Simulation summary

At the DFT (r2SCAN) level, Cd2Mg2S3Se (space group #47) shows a mean interatomic distance between magnesium and its 6 nearest neighbouring atoms of 2.708 angstrom.

At the DFT (PBEsol) level, Mg2PbSnTe4 (space group #10) shows a mean interatomic distance between magnesium and its 6 nearest neighbouring atoms of 2.984 angstrom.

At the DFT (r2SCAN) level, CdMg3S3Se (space group #47) shows a mean interatomic distance between magnesium and its 6 nearest neighbouring atoms of 2.660 angstrom.

According to DFT (r2SCAN), GaMg5Pt4 (space group #12) has a mean interatomic distance between magnesium and its 6 nearest neighbouring atoms of 2.763 angstrom and a mean interatomic distance between gallium and its 6 nearest neighbouring atoms of 2.613 angstrom.

At the DFT (r2SCAN) level, Mg3ZnW4N8 (space group C2/m) shows a mean interatomic distance between magnesium and its 6 nearest neighbouring atoms of 2.154 angstrom and a mean interatomic distance between zinc and its 6 nearest neighbouring atoms of 2.170 angstrom.

According to DFT (r2SCAN), F2H2HgMgO2 (space group #6) has a mean interatomic distance between magnesium and its 6 nearest neighbouring atoms of 2.065 angstrom and a mean interatomic distance between mercury and its 6 nearest neighbouring atoms of 2.372 angstrom.